Simulation summary

Calculations on an O atom (bonded to 4 Ga; 3.93 Å from the defect) at interstitial H (charge -1; as a hydroxyl; nearest metals Ga at 2.2 Å, Ga at 2.4 Å, In at 2.7 Å, In at 3.0 Å and Ga at 3.2 Å) in amorphous In-Ga-O with In:Ga = 1:5 with r2SCAN (remark: not checked against measurements; a learned potential made the glass; metals trap two of the electrons, and in HSE06 such forms are almost never as stable as charge +1; includes a lasting rearrangement of the glass; without the cell's charged background, about 0.2 eV higher per unit of positive charge; with the core hole its sign may differ) yield an initial-state O 1s binding energy relative to the average for oxygen in the defect-free film of 0.35 eV and an O 1s BE shift (initial state only, same atom, defective minus pristine) of -0.05 eV.
With r2SCAN, we obtain for an O atom (bonded to 1 In, 1 Ga and 1 Zn; 3.95 Å from the defect) at an O vacancy with one H 3.2 Å away (charge -1; as H on metal; the missing O was bonded to 3 In and 1 Ga; the metals nearest to the vacant site are Zn at 1.4 Å, In at 1.8 Å, In at 2.3 Å, Ga at 3.0 Å and Ga at 3.5 Å) in a-InGaZnO$_{4}$ (low density, 5.53 g/cc) (remark: not checked against measurements; a learned potential made the glass; metals trap two of the electrons, and in HSE06 such forms are almost never as stable as charge +1; includes a lasting rearrangement of the glass; without the cell's charged background, about 0.2 eV higher per unit of positive charge; with the core hole its sign may differ) an initial-state O 1s binding energy relative to the average for oxygen in the defect-free film of 0.20 eV and an O 1s BE shift (initial state only, same atom, defective minus pristine) of 0.32 eV.
Calculations on an O atom (bonded to 2 Ga and 1 Zn; 3.38 Å from the defect) at interstitial H (charge -1; as a hydroxyl; nearest metals Zn at 2.3 Å, Ga at 2.4 Å, Ga at 2.5 Å, Ga at 2.7 Å and Ga at 2.8 Å) in amorphous Ga-Zn-O with Ga:Zn = 2:1 with r2SCAN (remark: not checked against measurements; a learned potential made the glass; metals trap two of the electrons; includes a lasting rearrangement of the glass; without the cell's charged background, about 0.2 eV higher per unit of positive charge; with the core hole its sign may differ) yield an initial-state O 1s binding energy relative to the average for oxygen in the defect-free film of 0.18 eV and an O 1s BE shift (initial state only, same atom, defective minus pristine) of 0.28 eV.
Calculations on an O atom (bonded to 3 Ga; 2.77 Å from the defect) at an O vacancy (charge +2; the missing O was bonded to 3 Ga; nearest metals Ga at 2.2 Å, Ga at 2.4 Å, Ga at 2.5 Å, Ga at 2.5 Å and Ga at 2.8 Å) in amorphous Ga-Zn-O with Ga:Zn = 5:1 with r2SCAN (remark: not checked against measurements; a learned potential made the glass; includes a lasting rearrangement of the glass; without the cell's charged background, about 0.2 eV higher per unit of positive charge; with the core hole its sign may differ) yield an initial-state O 1s binding energy relative to the average for oxygen in the defect-free film of 0.24 eV and an O 1s BE shift (initial state only, same atom, defective minus pristine) of 0.30 eV.
Calculations on an O atom (bonded to 2 Ga; 3.99 Å from the defect) at an O vacancy holding one H (charge -1; as H on metal; the missing O was bonded to 2 Ga and 1 Zn; nearest metals Zn at 1.7 Å, Ga at 1.7 Å, Ga at 2.1 Å, Zn at 3.4 Å and Ga at 3.5 Å) in amorphous Ga-Zn-O with Ga:Zn = 1:1 with r2SCAN (remark: not checked against measurements; a learned potential made the glass; metals trap two of the electrons; without the cell's charged background, about 0.2 eV higher per unit of positive charge; with the core hole its sign may differ) yield an initial-state O 1s binding energy relative to the average for oxygen in the defect-free film of -0.98 eV and an O 1s BE shift (initial state only, same atom, defective minus pristine) of -0.14 eV.
Calculations on an O atom (bonded to 1 In and 3 Zn; to 4 Zn without the defect; 2.81 Å from the defect) at an O vacancy holding one H (charge +1; as H on metal; the missing O was bonded to 2 In and 2 Zn; nearest metals Zn at 1.9 Å, In at 2.0 Å, Zn at 2.3 Å, In at 2.4 Å and Zn at 3.3 Å) in amorphous In-Zn oxide (In:Zn = 1:2) with r2SCAN (remark: not checked against measurements; a learned potential made the glass; without the cell's charged background, about 0.2 eV higher per unit of positive charge; with the core hole its sign may differ) yield an initial-state O 1s binding energy relative to the average for oxygen in the defect-free film of 0.08 eV and an O 1s BE shift (initial state only, same atom, defective minus pristine) of 0.16 eV.
Calculations on an O atom (bonded to 1 Ga and 2 Zn; to 1 In, 1 Ga and 2 Zn without the defect; 2.71 Å from the defect) at interstitial H (charge -1; as H on metal; nearest metals In at 1.8 Å, Zn at 2.1 Å, Ga at 2.7 Å, Zn at 3.1 Å and Ga at 3.5 Å) in amorphous mixed oxide of indium, gallium and zinc in the atomic proportions 3:2:1 with r2SCAN (remark: not checked against measurements; a learned potential made the glass; usually not the lowest form at this charge; without the cell's charged background, about 0.2 eV higher per unit of positive charge; with the core hole its sign may differ) yield an initial-state O 1s binding energy relative to the average for oxygen in the defect-free film of -0.41 eV and an O 1s BE shift (initial state only, same atom, defective minus pristine) of -0.61 eV.
Calculations on an O atom (bonded to 3 In and 1 Zn; 2.37 Å from the defect) at an O vacancy holding two H (charge 0; as two H on metals; the missing O was bonded to 3 In; nearest metals In at 2.1 Å, In at 2.2 Å, In at 2.2 Å, In at 3.0 Å and In at 3.4 Å) in amorphous In-Ga-Zn oxide (In:Ga:Zn = 4:1:1) with r2SCAN (remark: not checked against measurements; a learned potential made the glass; with the core hole its sign may differ) yield an initial-state O 1s binding energy relative to the average for oxygen in the defect-free film of 0.04 eV and an O 1s BE shift (initial state only, same atom, defective minus pristine) of -0.12 eV.